HSE run on BaYCuSe₃(010) surface (space group P2₁/m, No. 11), slab thickness = 8.2 Å finished: computed E_g = 2.62 eV
r²SCAN run on SrNiGe2 (space group Cmmm), (100) surface, 4.1 Å film (remark: doubtful: the cells may differ in a second way, such as a distortion that only some of them made, so their differences needn't come from the stated change) finished: E_surf = 0.91 J m⁻²
GAM run on A15 Cr₃Rh finished: D(E) averaged from about 0.4 eV below to about 0.4 eV above E_F = 1.487 states/eV per atom
r²SCAN+SOC run on Ca₃La₂(112̄0) surface (space group R3̄m, No. 166), slab thickness = 7.5 Å finished: computed E_g = 0.00 eV